## Mg2GeSiN4 [Pmn21]
r2SCAN results
quadrupole coupling size (Ge): 17.2 MHz
highest NQR line (Ge): 2.76 MHz
field gradient Vzz (Si): -0.99 ×10²¹ V/m²
field gradient's asymmetry (Si): 0.83

## BiIn2GaS6 [C2/c]
r2SCAN+rVV10 results
quadrupole coupling size (In): 205 MHz
highest NQR line (In): 33.3 MHz
field gradient Vzz (Ga): -6.65 ×10²¹ V/m²
field gradient's asymmetry (Ga): 0.35
quadrupole coupling size (Ga): 27.5 MHz
highest NQR line (Ga): 14.0 MHz

## Mo5B2As [I4/mcm]
r2SCAN results
quadrupole coupling size (As): 54.6 MHz
highest NQR line (As): 27.3 MHz

## Sc3Co2Cu [P4/mmm]
r2SCAN results
quadrupole coupling size (Cu): 7.93 MHz
highest NQR line (Cu): 3.96 MHz

## GaGeS3 [C2/m]
r2SCAN+rVV10 results
quadrupole coupling size (Ge): 3.00 MHz
highest NQR line (Ge): 0.493 MHz

## Au3Bi2Sb2 [C2/m]
r2SCAN+rVV10 results
quadrupole coupling size (Sb): 119 MHz
highest NQR line (Sb): 35.5 MHz

## ZrTaS4 [P2/m]
r2SCAN+rVV10 results
quadrupole coupling size (Ta): 982 MHz
highest NQR line (Ta): 205 MHz

## LaAu4Ge2 [Cmmm]
r2SCAN results
quadrupole coupling size (Ge): 29.1 MHz
highest NQR line (Ge): 4.85 MHz

## SrRu2O6 [P6_3/mcm]
r2SCAN results
quadrupole coupling size (Ru): 53.8 MHz
highest NQR line (Ru): 16.2 MHz
field gradient Vzz (O): -4.11 ×10²¹ V/m²
field gradient's asymmetry (O): 0.89
quadrupole coupling size (O): 2.55 MHz
highest NQR line (O): 0.685 MHz

## LaInS3 [P21/m]
r2SCAN results
quadrupole coupling size (In): 181 MHz
highest NQR line (In): 30.1 MHz

## Sc2Rh5CuSi2 [P4/mbm]
r2SCAN results
quadrupole coupling size (Cu): 6.76 MHz
highest NQR line (Cu): 3.38 MHz
field gradient Vzz (Si): -1.52 ×10²¹ V/m²
field gradient's asymmetry (Si): 0.58

## LiZrSbS4 [Imma]
r2SCAN results
quadrupole coupling size (Zr): 15.4 MHz
highest NQR line (Zr): 4.62 MHz
field gradient Vzz (Sb): 3.33 ×10²¹ V/m²
field gradient's asymmetry (Sb): 0.95
quadrupole coupling size (Sb): 43.8 MHz
highest NQR line (Sb): 11.7 MHz

## La2Co3CuAs4 [P-4m2]
r2SCAN results
quadrupole coupling size (Cu): 2.50 MHz
highest NQR line (Cu): 1.25 MHz

## CsLiO [Cmce]
r2SCAN+rVV10 results
quadrupole coupling size (Li): 0.538 MHz
highest NQR line (Li): 0.271 MHz
field gradient Vzz (O): 3.01 ×10²¹ V/m²
field gradient's asymmetry (O): 0.07
quadrupole coupling size (O): 1.87 MHz
highest NQR line (O): 0.559 MHz

## C26H18Br4CuN4O2 [P-1]
r2SCAN+rVV10 results
quadrupole coupling size (O): 8.91 MHz
highest NQR line (O): 2.62 MHz

## Cs2NaZrBr6 [Fm-3m]
r2SCAN+rVV10 results
quadrupole coupling size (Na): 0.182 MHz
highest NQR line (Na): 0.091 MHz
field gradient Vzz (Zr): 11.2 ×10²¹ V/m²
field gradient's asymmetry (Zr): 0.18
quadrupole coupling size (Zr): 47.6 MHz
highest NQR line (Zr): 14.2 MHz

## SrCaMgSi2O7 [P2_1]
r2SCAN results
quadrupole coupling size (Ca): 2.52 MHz
highest NQR line (Ca): 0.538 MHz
field gradient Vzz (Mg): 0.95 ×10²¹ V/m²
field gradient's asymmetry (Mg): 0.18
quadrupole coupling size (Mg): 4.55 MHz
highest NQR line (Mg): 1.36 MHz

## Nb2Mn3Co [P6_3/mmc]
r2SCAN results
quadrupole coupling size (Mn): 11.7 MHz
highest NQR line (Mn): 3.29 MHz
field gradient Vzz (Co): -4.22 ×10²¹ V/m²
field gradient's asymmetry (Co): 0.09
quadrupole coupling size (Co): 42.8 MHz
highest NQR line (Co): 9.17 MHz

## MgZrZn11 [C2/m]
r2SCAN results
quadrupole coupling size (Zr): 7.19 MHz
highest NQR line (Zr): 1.91 MHz

## Ba2ZnMoN4 [Pmmn]
r2SCAN results
quadrupole coupling size (Zn): 4.88 MHz
highest NQR line (Zn): 1.46 MHz
field gradient Vzz (Mo): -8.98 ×10²¹ V/m²
field gradient's asymmetry (Mo): 0.43
quadrupole coupling size (Mo): 4.78 MHz
highest NQR line (Mo): 1.39 MHz

## La2Au4ZnSi3 [P-4m2]
r2SCAN results
quadrupole coupling size (Zn): 7.51 MHz
highest NQR line (Zn): 2.25 MHz

## SrMgCu [Immm]
r2SCAN results
quadrupole coupling size (Mg): 3.19 MHz
highest NQR line (Mg): 0.952 MHz
field gradient Vzz (Cu): 0.47 ×10²¹ V/m²
field gradient's asymmetry (Cu): 0.40
quadrupole coupling size (Cu): 2.51 MHz
highest NQR line (Cu): 1.29 MHz

## Zr2OsPdSb2 [I-42d]
r2SCAN results
quadrupole coupling size (Sb): 40.3 MHz
highest NQR line (Sb): 10.9 MHz

## MgMoO4 [C2/c]
r2SCAN+rVV10 results
quadrupole coupling size (Mo): 7.00 MHz
highest NQR line (Mo): 2.02 MHz

## Sr3GaAlGe2 [Imm2]
r2SCAN results
quadrupole coupling size (Al): 3.60 MHz
highest NQR line (Al): 1.02 MHz

## Hf2NbIr [P4/mmm]
r2SCAN results
quadrupole coupling size (Nb): 63.1 MHz
highest NQR line (Nb): 10.5 MHz

## ZnUSbO6 [P-31c]
r2SCAN+U results
quadrupole coupling size (Sb): 18.6 MHz
highest NQR line (Sb): 5.59 MHz
field gradient Vzz (O): 7.33 ×10²¹ V/m²
field gradient's asymmetry (O): 0.92
quadrupole coupling size (O): 4.54 MHz
highest NQR line (O): 1.22 MHz

## NbTcP [Pnma]
r2SCAN results
quadrupole coupling size (Tc): 8.96 MHz
highest NQR line (Tc): 1.45 MHz
field gradient Vzz (P): 1.48 ×10²¹ V/m²
field gradient's asymmetry (P): 0.09

## BiMg2MnO6 [Cmcm]
r2SCAN+U results
quadrupole coupling size (Mg): 8.15 MHz
highest NQR line (Mg): 2.36 MHz
field gradient Vzz (Mn): -0.72 ×10²¹ V/m²
field gradient's asymmetry (Mn): 0.38
quadrupole coupling size (Mn): 5.78 MHz
highest NQR line (Mn): 1.69 MHz

## PaNBr [R-3m]
r2SCAN+rVV10 results
quadrupole coupling size (Br): 24.6 MHz
highest NQR line (Br): 12.3 MHz

## La3RuAl [P-1]
r2SCAN results
quadrupole coupling size (Al): 3.83 MHz
highest NQR line (Al): 1.07 MHz

## Bi2PdO4 [P4/ncc]
r2SCAN results
quadrupole coupling size (O): 3.88 MHz
highest NQR line (O): 1.14 MHz